{"compound": "ordered Hf0.25Zr0.25Ti0.5O2", "space_group": "P422, no. 89", "method": "PBEsol", "remark": "doubtful: the cell and its end members may not have kept one structure", "ΔE_mix vs. P4/nbm HfTiO4 and P4/nbm ZrTiO4 [meV atom⁻¹]": 0.084}